Simulation summary

LDA run on Cs2AuAs (space group Cmcm), +1.5% biaxial strain in the (001) plane, other dimensions held (remark: doubtful: it relaxed to a cell whose proportions differ from the given one's by over 8%) finished: E_strain = 3.202 meV atom⁻¹, average in-plane stress (σxx + σyy)/2 (tensile > 0) = 1.018 GPa
HSE run on ordered Hf0.5Ti0.5Se2 (space group Pmn2_1, orthorhombic), using the HfTiS4 cell parameters finished: calculated bandgap = 0.00 eV
r²SCAN run on Al4InAs4Sb (space group R3m, rhombohedral) finished: formation enthalpy = -0.48 eV per atom
GFN1-xTB (tight binding) run on h-BN, +1.5% [1-100]/[0001] shear strain finished: lowest optical phonon frequency at Γ (imaginary shown as negative) = 11.35 cm^-1
GGA-PBEsol run on Mo3V5 (space group P4/mmm, tetragonal), using the Ta5Mo3 cell parameters finished: electronic DOS in a window of about ±0.2 eV centered on the Fermi energy = 1.390 states/eV per atom
r²SCAN run on Cs2SiH6 (space group Fm-3m, cubic) finished: electron effective mass = 0.44 m₀
rVV10 run on YHBr2 (space group P6_3/mmc, hexagonal) (remark: without LO-TO splitting) finished: highest Γ-point phonon frequency = 1090 cm^-1
PBEsol0 run on YCdAsSe (space group R3m, rhombohedral) finished: calculated minimum vertical band gap = 2.917 eV